When C1 Hf6 N5 (Cmmm) is calculated with DFT (PBEsol), the volume is 11.5 Å³ per atom.
We ran DFT (r2SCAN) on Pd5 Sn1 (Cmmm) and found that its lattice constant a is 4.063 Å, its lattice constant b is 11.42 Å, its lattice constant c is 4.041 Å, its density is 11.53 g/cm³, its mean distance to the nearest neighbour is 2.773 Å and its shortest distance between two atoms is 2.773 Å.
When Ag1 Al4 (C2/m) is calculated with DFT (r2SCAN), the density of states within about 0.4 eV of the Fermi level is 0.337 states/eV per atom.
When Ca1 S1 Se1 Sr1 (R3m) is calculated with DFT (r2SCAN), the computed widest gap near the Fermi level is 2.633 eV and the computed gap between filled and empty levels is 2.633 eV.
We ran DFT (r2SCAN) on Hf6 In2 N1(0001) surface (P-3m1) (thickness t = 10.2 Å) and found that its work function is 4.32 eV.
We ran vdW-DF-cx on the (11-20) facet of barium hexafluorotitanate (BaTiF6) (R-3m) (thickness t = 3.7 Å) and found that its electron affinity is 3.69 eV.
We ran DFT (r2SCAN) on a neutral vacant H site (Va_H) in Cs4 F3 H1 (Pm-3m) (cell size N_atoms = 32) and found that its net spin moment of the cell is 1 μB and its largest spin moment on one atom is 0.026 μB.
When Al4 As4 Ga1 Sb1(100) surface (I-4m2) (thickness t = 8.2 Å) is calculated with hybrid DFT (HSE06), the electron affinity is 3.98 eV.
We ran SOGGA11 on substitutional Al on the Mg site (Al_Mg) (9-fold site) in Au1 Ga2 Mg2 (C2/m) (1 of 12 replaced) (remark: doubtful: it includes the strain energy of another functional's geometry) and found that its substitution energy is 0.53 eV.
When substitutional Ga on the Mn site (Ga_Mn) in Cs1 Li1 Mn1 Te2 (I-4m2) (1 of 5 replaced) is calculated with DFT (PBEsol) (remark: not the ground state), the computed gap between filled and empty levels is 0.342 eV.
When YURh4B4C2 (Cmmm) is calculated with PET-OMat-S (machine-learned potential), the energy of formation is -0.55 eV per atom.
We ran DFT (r2SCAN) on beta-tellurium trioxide(10-10) surface (thickness t = 4.3 Å) (remark: doubtful: the cells may differ in a second way, such as a distortion that only some of them made, so their differences needn't come from the stated change) and found that its electron affinity is 7.22 eV.
When a neutral La vacancy in LaRhGa (P63/mmc) (24-atom cell) is calculated with DFT (r2SCAN), the mean outward shift of the defect site's first shell of neighbours is 0.015 Å and the largest shift of a host atom is 0.212 Å.
We ran DFT-LDA on Nb7 Ti1(100) surface (I4/mmm) (thickness t = 11.5 Å) (remark: doubtful: it includes the strain energy of another functional's geometry) and found that its surface energy is 2.31 J/m².
When Co1 Ni5(110) surface (P4/mmm) (thickness t = 6.9 Å) is calculated with hybrid DFT (HSE06), the computed band gap is 0.00 eV.
When the (010) surface of K2BC3N3 (Fdd2) (10.0 Å film) is calculated with hybrid DFT (HSE06), the surface energy is 0.18 J/m².
When molybdenum phosphide (MoP) (P3m1) is calculated with LDA (VWN), the density of states within about 0.4 eV of the Fermi level is 0.419 states/eV per atom.
We ran AM05 on Ag2 Ga2 Mg1 Sr1(11-20) surface (P-3m1) (thickness t = 9.0 Å) and found that its computed band gap is 0.00 eV.
We ran DFT (PBEsol) on Ag1 Pd1 Zr4 (P4/mmm) and found that its density of states within about 0.2 eV of the Fermi level is 0.507 states/eV per atom, its shear modulus (Hill average) is 47.84 GPa, its Young's modulus (Hill average) is 127.1 GPa, its elastic constant C11 is 192.7 GPa, its elastic constant C12 is 74.88 GPa and its elastic constant C13 is 109.1 GPa.
When La1 Mo2 N6 Y1 (Pm) is calculated with DFT (PBEsol), the energy of mixing from YMoN3 and LaMoN3 in the P21/m structure is 17.05 meV/atom.
We ran hybrid DFT (HSE06) on Ta4Nb2C3 (P31m) and found that its density of states within about 0.4 eV of the Fermi level is 0.209 states/eV per atom.
When substitutional Zn on the Pd site (Zn_Pd) in Ge1 Ni3 Pd1 Si3 (R3) (1 of 4 replaced) is calculated with DFT (PBEsol), the substitution energy is 2.11 eV.
When a neutral N-on-Ag antisite in AgCN4H4 (P-1) (40-atom cell) is calculated with r²SCAN+D3(BJ), the net spin moment of the cell is 2 μB.
When substitutional S on the N site (S_N) (site 3 of 5) in Ga2 In3 N5 (R3m) (dopant: S, 20%) is calculated with DFT (r2SCAN) (remark: doubtful), the net spin moment of the cell is 0.307 μB and the largest spin moment on one atom is 0.073 μB.